WOTe7Cl5 (space group Pcca) by r2SCAN+rVV10 → ΔE<sub>f</sub> -0.68 eV per atom